Computed values

| compound | symmetry | system | functional | result |
|---|---|---|---|---|
| rhombohedral Ca3La2 | R-3m | - | WC | DOS within ~0.2 eV of EF 1.433 states/eV per atom |
| trigonal LaInSiGe | P3m1 | - | GGA-PBEsol | formation energy -0.47 eV/atom |
| A15 V3Ga | - | - | MACE-MPA-0 (machine-learned potential) | lowest zone-centre optic mode frequency (negative when imaginary) -69.08 cm^-1 |
| HfMnAu4 | P4/mmm | - | HSE06 | formation energy -0.46 eV/atom |
| tetragonal Cu2CaCl4 | P-42m | - | GGA-PBEsol | computed min. direct gap 1.712 eV |
| monoclinic Zr2CoSi2 | C2/m | - | GGA-PBEsol | average volume per atom 15.6 Å3/atom |
| monoclinic ordered Zn0.5Cd0.5SnPAs | C2 | +3% uniaxial strain along [001] | PET-MAD-S 1.6 (machine-learned potential) | lowest zone-centre optic mode frequency (negative when imaginary) 65.17 cm^-1 |
| rhombohedral In2Al3As3Bi2 | R3m | - | LDA | DOS within ~0.2 eV of EF 0.138 states/eV per atom |